La3Au3Sb4 (I-43d, #220), temperature: 900, bands: hse06, doping: 19
functional: r²SCAN's bands fitted to HSE06's (with spin-orbit coupling)
band gap of the bands used, in HSE06 with spin-orbit coupling, negative for an overlap: 0.77 eV

CsZnCl3 (C2/m)
functional: TASK
calculated band gap: 6.92 eV

Dy2NiMnO6 (P21/c)
functional: r²SCAN+U
volume: 10.8 Å³ per atom

B2 PdAl (Pm-3m)
functional: r2SCAN meta-GGA
calculated band gap: 0.00 eV

Nd2Ti2O5S2 (I4/mmm, #139)
functional: HSE06 hybrid DFT
remark: 4f levels left out
calculated band gap: 2.02 eV

Y2SiP (Cmcm, #63)
functional: r²SCAN+rVV10
bulk modulus: 90 GPa

stoiberite (Cu5V2O10)
functional: r²SCAN+U
bulk modulus: 58 GPa

Na3SbS3 (sodium thioantimonite) (P2_13, #198)
functional: HSE06 hybrid DFT
calculated band gap: 3.19 eV

LaBi3Ni4O12 (P1), (010) surface
functional: r²SCAN+U
remark: may be polar
surface energy: 0.87 J/m²

α-zinc pyrovanadate
functional: G₀W₀@r²SCAN (with r²SCAN's spin-orbit coupling added)
calculated least direct gap by G0W0 with spin-orbit coupling: 4.95 eV
calculated excess of the least direct gap over the band gap by G0W0 with spin-orbit coupling: 0.10 eV

GdTiTaO6 (gadolinium titanium tantalate) (P312, #149)
functional: r²SCAN+U, with HSE06's ε∞
static dielectric constant: 31.6
observed: GdTiTaO6 (phase not stated): static permittivity 37.9 (ceramic, microwave frequency)

ZrCuGe (Pnma, #62)
functional: G₀W₀@r²SCAN
lifetime of electrons at 2 eV by G0W0: 7.2 fs
inelastic mean free path of electrons at 2 eV by G0W0: 2.1 nm
inelastic mean free path of electrons at 5 eV by G0W0: 0.6 nm
lifetime of holes at 2 eV by G0W0: 7.9 fs
inelastic mean free path of holes at 2 eV by G0W0: 2.4 nm

SmPdGa (Pnma, #62)
functional: anisotropic Eliashberg theory in r²SCAN
superconducting temperature by anisotropic Eliashberg theory in r2SCAN: 1.5 K

Na2Pb3S4 (C2/m, #12)
functional: r²SCAN+rVV10
volume: 27.1 Å³ per atom

BaErAgS3 (C2/m, #12)
functional: r²SCANh
remark: without LO-TO splitting
highest zone-center phonon frequency: 295 cm⁻¹

DyVO4 (I41/amd)
functional: r²SCAN+rVV10
shear modulus: 55 GPa
Young's modulus: 147 GPa